Simulation summary

VMoC2 in R3m, #160
functional: HSE
Debye temperature from elastic constants: 865.0 K

MgRuSn in Pmmm, #47
functional: HSE
volume: 20.2 A^3/atom

2H-TaS2, biaxial ε_∥ = -1.5%, (0001) plane
functional: rVV10
lowest q = 0 optical phonon frequency ν_opt (minus sign if imaginary): 24.95 cm^-1

Zr6NiGa2 in P-62m, #189, external pressure of 4 GPa
functional: HSE
remark: doubtful: the k-mesh, or the interpolation on it, may be too coarse
density of states within about 0.2 eV of the Fermi energy: 0.886 states/eV per atom

PtPN in P213, #198
functional: optB86b-vdW
calculated band gap E_g: 1.42 eV

NaGeSb in P63mc
functional: LDA
calculated band gap E_g: 0.00 eV

Lu2TaNbSe8 in P2, #3
functional: r²SCAN
volume: 24.4 A^3/atom

Ta2NbCN2 in Cm, #8
functional: PET-MAD-S 1.6 (machine-learned potential)
lowest q = 0 optical phonon frequency ν_opt (minus sign if imaginary): 144.2 cm^-1

Li2AcBSe2S2 in Fmm2, #42
functional: PBEsol+SOC
remark: doubtful: it includes the strain energy of another functional's geometry
alloy formation enthalpy from the I-42m parent compounds Li2AcBS4 and Li2AcBSe4: 0.480 meV atom⁻¹

Ga3NAs2 in P3m1, #156
functional: r²SCAN
remark: without LO-TO splitting
ω_max(Γ): 580 cm^-1

Y3CuO6 in P2/m
functional: r²SCAN
mean Y–neighbor distance (6 nearest neighbors): 2.313 Å

BaScF5 in P4/mmm, #123, in the BaYF5 lattice
functional: r²SCAN
average high-frequency dielectric constant: 2.705
long-wavelength refractive index n_∞ averaged over polarisation directions: 1.645
birefringence Δn (n_e − n_o): -0.055

AuAsO2 in P21/m, #11
functional: r²SCAN
average high-frequency dielectric constant: 6.249
long-wavelength refractive index n_∞ averaged over polarisation directions: 2.500

RbO2Cl in Cmcm
functional: HSE06+BSE
binding energy E_b of the lowest-energy direct exciton: 3.398 eV
E_X (lowest bright state): 3.870 eV

Pd2CuSn4 in R-3m, #166, external pressure of 2 GPa
functional: BEEF-vdW
density of states within about 0.2 eV of the Fermi energy: 0.395 states/eV per atom

InAl5As3P3 in P3m1, #156
functional: vdW-DF-cx
volume: 22.6 A^3/atom